Computed values

| formula | case | method | remark | result |
|---|---|---|---|---|
| pristine α-Al$_{2}$O$_{3}$(0001) | C atom (bonded to H and 2 C; one of 4 alike) of intact adsorbed benzotriazole, surface concentration Γ = 0.73 nm⁻² | PBEsol ΔSCF on r²SCAN+rVV10 geometries | not checked against measurements; less sure, as electrons probably drifted into a level that the hole pulls down | core-level C 1s binding-energy shift (relative to C bonded to H and 2 C in gaseous benzotriazole, 1.38 and 1.41 Å from its heavy neighbours) -0.44 eV |
| cubic diamond (carbon) | B-H pair (B$_{C}$–H$_{i}$), charge 0, atom: C with 1 H at 1.13 Å, 3 C at 1.52 to 1.53 Å and 1 B at 1.87 Å, 1.1 Å from the defect | PBEsol ΔSCF on r²SCAN geometries | such values missed their lab check; it made C-H's shift too negative | C 1s core-electron binding energy shift (ΔCEBE) relative to the pristine lattice 0.31 eV |
| polar-face SiO$_{2}$/4H-SiC interface model 3 | C atom (bonded to 4 Si at 1.82 to 1.87 Å; 2.6 Å from the defect's centre; 1.5 Å into the 4H-SiC from the interface at the Si face (0001) of 4H-SiC) at a C dangling bond (backed by three Si, a C adatom on the hollow site) (charge 0; spin moment 1 μB; 0.4 Å into the amorphous SiO2 from the interface at the Si face (0001) of 4H-SiC) in a stack | r²SCAN ΔSCF on HSE06 geometries | atoms' shifts narrowly missed their lab check; one small model of the interface; the mean of any spin-split line | C 1s binding energy shift with respect to the average in the interior of defect-free 4H-SiC -0.53 eV |
| bare Ir(111) | C atom (in CH3; bonded to 3 H, and to 2 Ir of the surface) of reacted BMe3 (split into C2H6B (on Ir) and CH3 (on Ir)), coverage 0.98 per nm² | RPBE ΔSCF on r²SCAN+rVV10 geometries | not checked against measurements; other products may be lower | core-level C 1s binding-energy shift (relative to C bonded to 3 H and B in gaseous BMe3, after adding the adsorbate-free surface's work function) -0.48 eV |